Computed values

According to GGA-PBEsol, Mo4WNb2 [R3m] has a N(E) within ~0.4 eV of E_F of 0.514 states/eV per atom.
At the BEEF-vdW level, the (001) PdIr8 surface [I4/mmm] (thickness t = 7.7 Å) shows a calculated band gap of 0.0 eV.